{"formula": "Tl2SrO2", "sg": "R-3m, #166", "xc": "HSE06", "E_f [eV/atom]": -1.42}